[HSE06//r2SCAN+rVV10] amorphous HfO2 with 6.7 OH per nm², after adsorbing 5.0 HCl per nm², 1.20 nm² cell (remark: a rebuilt layer, which a real surface needn't reach; one patch of a glass that a learned potential made): valence band edge of the top half of the slab, referenced to the vacuum level = -8.11 eV, vacuum-referenced CBM projected on the upper half of the slab = -2.62 eV
[r2SCAN+rVV10] 4H-SiC(0001), with one H on each top Si atom, after adsorbing 24.4 O per nm², 0.98 nm² cell (remark: a rebuilt layer, which a real surface needn't reach; on the hexagonally stacked one of this polytype's two terraces; this method missed its lab check on level shifts): valence band edge of the top half of the slab, referenced to the vacuum level = -5.74 eV, vacuum-referenced CBM projected on the upper half of the slab = -2.84 eV
[r2SCAN+rVV10] AlN(0001), with NH2 on three in four of the top Al atoms and NH3 on the rest, after replacing 6.0 NH2 per nm² by Cl, 1.00 nm² cell (remark: a rebuilt layer, which a real surface needn't reach; the polar slab has an unscreened field): valence band edge of the top half of the slab, referenced to the vacuum level = -6.90 eV, vacuum-referenced CBM projected on the upper half of the slab = -2.59 eV
[HSE06//r2SCAN+rVV10] rearranged configuration of F-bearing a-SiO₂ after HF adsorption at 5.5 molecules/nm², 1.45 nm² cell (remark: a rebuilt layer, which a real surface needn't reach; one patch of a glass that a learned potential made): valence band edge of the top half of the slab, referenced to the vacuum level = -9.52 eV, vacuum-referenced CBM projected on the upper half of the slab = -2.12 eV
[HSE06//r2SCAN+rVV10] initially clean (10-10) facet of wurtzite-phase ZnO with HBr adsorbed to an areal density of 3.0 × 10¹⁴ cm⁻², 1.34 nm² cell: valence band edge of the top half of the slab, referenced to the vacuum level = -7.54 eV, vacuum-referenced CBM projected on the upper half of the slab = -4.60 eV
[HSE06//r2SCAN+rVV10] HF-covered GaAs(110) (0.7 HF/nm², initially bare), 1.35 nm² cell (remark: r2SCAN+rVV10 missed its lab check on level shifts): valence band edge of the top half of the slab, referenced to the vacuum level = -5.55 eV, vacuum-referenced CBM projected on the upper half of the slab = -4.07 eV
[HSE06//r2SCAN+rVV10] Br-substituted bixbyite In₂O₃(111) (initially bare, 6.8 O nm⁻² replaced, 2 Br for each), 1.78 nm² cell (remark: a rebuilt layer, which a real surface needn't reach): valence band edge of the top half of the slab, referenced to the vacuum level = -7.81 eV, vacuum-referenced CBM projected on the upper half of the slab = -4.83 eV
[r2SCAN+rVV10] originally adsorbate-free amorphous InGaZnO₄ following an uptake of 7.7 HBr per nm², 1.16 nm² cell (remark: a rebuilt layer, which a real surface needn't reach; one patch of a glass that a learned potential made): valence band edge of the top half of the slab, referenced to the vacuum level = -7.04 eV, vacuum-referenced CBM projected on the upper half of the slab = -6.04 eV
[HSE06//r2SCAN+rVV10] TiO₂(110) (rutile, initially clean) following 1:2 O-to-F exchange of 1.7 O/nm², 1.15 nm² cell (remark: a rebuilt layer, which a real surface needn't reach; sensitive to the slab's thickness): valence band edge of the top half of the slab, referenced to the vacuum level = -9.11 eV, vacuum-referenced CBM projected on the upper half of the slab = -5.39 eV
[r2SCAN+rVV10] hydroxyl-covered β-Ga₂O₃(010) (terminal OH: 5.8/nm², bridging OH: 5.8/nm²) after an uptake of 2.9 HCl/nm², 1.37 nm² cell: valence band edge of the top half of the slab, referenced to the vacuum level = -7.25 eV, vacuum-referenced CBM projected on the upper half of the slab = -3.79 eV
[r2SCAN+rVV10] hydroxylated bixbyite Y2O3(111), with 3.1 bridging OH per nm², 1.94 nm² cell: valence band edge of the top half of the slab, referenced to the vacuum level = -5.11 eV, vacuum-referenced CBM projected on the upper half of the slab = -1.26 eV
[HSE06//r2SCAN+rVV10] (10-10) face of β-Si₃N₄, initially adsorbate-free, following HF uptake of 6.8 molecules/nm², 1.32 nm² cell (remark: a rebuilt layer, which a real surface needn't reach): valence band edge of the top half of the slab, referenced to the vacuum level = -6.93 eV, vacuum-referenced CBM projected on the upper half of the slab = -1.14 eV